* substitutional Zr on the S site in freestanding 2H-WS2 monolayer: HSE06 lowest-energy charge state for a mid-gap Fermi level 0.00 e, q_max (stable charge states) 1 e, most negative thermodynamically stable charge 0.00 e
* W_HfV_S defect pair in a free-standing 1T-HfS2 monolayer: r²SCAN+rVV10 (remark: a further charge may be stable) lowest-energy charge state for a mid-gap Fermi level 1 e